Computed values

* Ta3RhIr2 [P4/mmm]: r2SCAN minimum Ta–Ir interatomic distance 2.78 Å, minimum Ta–Rh interatomic distance 2.79 Å
* Cu2TiTe3 [C2/m]: r2SCAN electronic density of states at the Fermi level N(EF) 0.034 per eV per atom
* Ta3Mo2Fe [P4/mmm]: r2SCAN ε″ (interband, 3 eV) 19, ε″ (interband, 5 eV) 18
* MnTiYGe₂ [I-4m2, no. 119]: r2SCAN stiffness coefficient c11 134 GPa, stiffness coefficient c12 62.3 GPa, stiffness coefficient c13 58.7 GPa, stiffness coefficient c33 180 GPa, stiffness coefficient c44 65.0 GPa, stiffness coefficient c66 57.0 GPa
* Rb₆Si₁₀O₂₃ [P-62m, no. 189]: r2SCAN mean Bader atomic volume of rubidium 28.5 Å³, mean Bader atomic volume of silicon 2.8 Å³, mean Bader atomic volume of oxygen 19.0 Å³
* Pt₆AmB₂ [P6/mmm, no. 191]: r2SCAN B 2p orbital occupancy per atom 2.5, centroid of the occupied B 2p PDOS (EF = 0) -5.49 eV
* dititanium trioxide [Cc, no. 9]: HSE06 computed band gap 1.80 eV; vs expt.: Ti2O3 (corundum, R-3c): band gap = 0.2 eV (298 K)
* Ti₆GeSi₂ [P-62m, no. 189]: r2SCAN average volume per atom 15.9 Å^3/atom